First-principles data

With r2SCAN, we obtain for the (10-13)[1-210] symmetric tilt grain boundary in hcp Os (remark: this method missed its lab check) a grain-boundary energy γGB of 0.932 J m-2 and an interfacial excess volume per unit area of 0.12 Å. With PBEsol, we obtain for the Σ21 (4-21)[11-2] symmetric tilt grain boundary in diamond-cubic Ge (remark: not checked against measurements) a grain-boundary energy, γGB of 0.567 J m-2. With r2SCAN, we obtain for the Σ37 (750)[001] symmetric tilt grain boundary in fcc Cu (remark: this method missed its lab check) a grain-boundary energy γGB of 0.774 J m-2 and an interfacial excess volume per unit area of 0.20 Å. With RPBE, we obtain for the asymmetric 41.0° grain boundary (1 -11 7)/(3 -3 1) (Σ57) in fcc Rh (remark: not checked against measurements) a grain-boundary energy γGB of 1.41 J m-2.